Calculated properties

Q: What does r2SCAN+rVV10 give for HfO2 in the tetragonal P42/nmc structure with Ca replacing 6.25% of the cations, charge-balanced by vacancies on 3.12% of the O sites (coherent with the (001) plane of the polar phase at +2% biaxial strain, in its own most stable orientation, one SQS supercell (Hf30Ca2O62)) (remark: this method missed its lab check; the tetragonal cell is distorted, and is tetragonal only on average)?
A: The relative energy (polar Pca2_1 film = 0) is 6.7 meV per formula unit.

Task: estimate the RPBE result for a single Pt adatom on one layer of pseudomorphic Cu on Pt(111) (remark: not checked against measurements; the added element's arrangement is assumed).
Answer: hopping diffusion barrier E_hop along the lowest-barrier direction 0.109 eV and activation energy for adatom exchange with a surface atom 0.519 eV

Q: What does GGA-PBEsol give for polar ZrO2 (Pca2_1, No. 29) with 12.5% Al occupancy of the cation positions, the dopants grouped on adjoining sites and 3.12% of the O positions left empty to compensate (Zr28Al4O62 cell at zero stress, most favorable ferroelectric switching path found without constraints in 32 formula units) (remark: not checked against measurements)?
A: The ferroelectric switching barrier is 29.1 meV per formula unit.

Task: estimate the result of a mean-field microkinetic model on optB88-vdW//rev-vdW-DF2 (worse than guessing on published processes) for thermal ALD of NiAl on Al/Ni-terminated NiAl(110) from Ni(dmap)2, then Al(CH3)2Cl, then H2 (doses: 10 Pa for 2 s then 100 Pa for 10 s then 100 Pa for 10 s, with 5 s purges, dmap: 1-dimethylamino-2-propoxide) (remark: this model missed its lab check; growth from the precursor alone may be false; the model has no sink for the precursor's carbon, so any that stays limits growth; unlimited, CVD-like growth from an endless supply of gas, off the film's composition, with solid C favoured).
Answer: net growth per cycle (GPC) of Al at 100 °C 0.00 atoms/nm², net growth per cycle (GPC) of Ni at 100 °C 0.25 atoms/nm², net growth per cycle (GPC) of Al at 200 °C 1.2 atoms/nm² and net growth per cycle (GPC) of Ni at 200 °C 5.1 atoms/nm²

Task: estimate the HISS result for Ga-on-As substitution close to the HfO2/GaAs(110) heterointerface (3.1 Å into the GaAs from interface 1, the upper (110) face of GaAs against HfO2, at a site bonded to 4 Ga, Fermi level at the VBM of GaAs, against α-Ga and grey As) (remark: one site in one model; a hybrid's energy for a metal is a doubtful reference; not checked against measurements).
Answer: formation energy for a defect charge of +1 2.07 eV, formation energy for a defect charge of 0 2.32 eV, formation energy for a defect charge of -1 3.36 eV and formation energy for a defect charge of -2 4.11 eV

Task: estimate the HSE result for the Ta-on-W substitutional defect in suspended monolayer 2H-WSe2 subjected to 4% equibiaxial tension.
Answer: preferred charge state when the Fermi level lies at the middle of the band gap -1 e, upper end of the range of stable charges 0.00 e and most negative stable charge state -1 e

Task: estimate the RPBE on r2SCAN geometries result for Rh on Al's site in RuAl (space group Pm-3m) (rich limits set by the pure elements or spontaneous vacancies, ignoring other compounds) (remark: not checked against measurements).
Answer: dissolution energy of Rh from bulk Rh (Ru-rich) 0.84 eV and dissolution energy of Rh from bulk Rh (Al-rich) 2.11 eV

Q: What does HSE give for the calcium–carbon complex (Ca_Al–C_Al) in alpha-aluminum(III) oxide (charge +1, spin 1/2, about C1 symmetry, nucleus: O with 4 Al at 1.87 to 2.04 Å, 2.74 Å from the atom with the most spin) (remark: a lower, rearranged state exists)?
A: The Fermi contact hyperfine coupling a_iso of ¹⁷O is -5.96 MHz, the A_dip(¹⁷O) (A∥ = A_iso + 2A_dip) is -5.48 MHz, the e²qQ/h for ¹⁷O is 1.63 MHz, the η_EFG is 0.43, the site spin magnetisation (Voronoi-cell integration) is 0.029 electrons and the s-orbital spin population in the atom's PAW sphere is 0.001 electrons.

Q: What does r²SCAN give for an O atom (bonded to 2 In and 2 Zn at 2.00 to 2.19 Å) in amorphous indium-zinc oxide (1:5 In:Zn) (pristine, quenched model 6) (remark: such values missed their lab check; a learned potential made the glass)?
A: The oxygen-17 quadrupolar coupling C_Q is -2.54 MHz and the quadrupolar asymmetry is 0.43.

Task: estimate the PBEsol on r2SCAN+rVV10 geometries result for a shorted FeCAP made of (001)-oriented Pca21 Hf0.5Zr0.5O2 and (111)-oriented, titanium-terminated TiN electrodes (N = 8 cation planes, ordered alloy, strained rock-salt TiN fitted to the film, atomically sharp single-domain model, polarization referenced to cubic fluorite, 1/2 O removed for every outermost cation at the top interface, polarization directed away from the top interface) (remark: not checked against measurements; the film became distorted at an interface).
Answer: normal component of the electric field within the film (negative if directed against the polarisation) -3.5 MV/cm

Task: estimate the r2SCAN ΔSCF on r2SCAN+rVV10 geometries result for an N atom (in H3N2; bonded to H and N, and to 2 Cu of the surface) of the adsorbed product of the step N2H4 → NHNH2* + H* (N2H4 dissociates at a bond to H) on bare Cu(110) (coverage 0.93 per nm²) (remark: not checked against measurements; the product may have lower forms).
Answer: N 1s CLS (reference: N bonded to 2 H and N in N2H4 gas, adsorbate-free surface WF added) -2.71 eV, initial-state term of ΔE_B(N 1s) relative to N bonded to 2 H and N in gaseous N2H4 (adsorbate-free work function φ added to the surface E_B) 1.27 eV and screening contribution to the N 1s binding energy shift with respect to N bound to 2 H and N in gaseous N2H4 (adsorbate-free surface work function added) -3.98 eV

Task: estimate the rev-vdW-DF2//r2SCAN+rVV10 result for the etch step (*O)SiF3 + HF(g) + HF(g) → *OH + HF(g) + SiF4(g) (HF breaking the last Si-O back bond, with a second HF as the proton's relay; once the site has reacted with 2 HF; the site also has a dative bond to *NH2) on Si2N2O (amorphous, surface groups per nm²: 1.7 NH2, 3.4 OH, 3.4 NH) (at the Si that loses its 1.77 Å bond, starting from F at 1.64, 1.64, 1.67 Å, N at 1.75 Å and O at 1.77 Å, 1.18 nm² surface cell) (remark: not checked against measurements; a proton is already shared or passed in the adsorbed state; one patch of a glass that a learned potential made; one site of one small amorphous model; other bonds change too; the reference surface relaxed to a lower form; the surface is metastable, as it has a lower form).
Answer: total adsorption energy of the two co-adsorbed reactants (negative for exothermic adsorption) -1.38 eV